DFT results

Crystal	Space group	System	Method	Remark	Binding energy (BE) of one additional Li atom [eV]	Intercalation voltage for one added Li atom [V]
SnMg2Te4	I-4	Li in an interstitial position	r2SCAN+rVV10	may include the filling of a band	1.20	1.20
Mg2HfTe4	Cmmm	interstitial Li	r2SCAN+rVV10	may include the filling of a band	1.04	1.04
Mg2Sn3Se6S2	P213	interstitial Li	r2SCAN+rVV10	may include the filling of a band	2.04	2.04
alpha-VAg3O4	-	Li in an interstitial position	r²SCAN	may include the filling of a band	1.58	1.58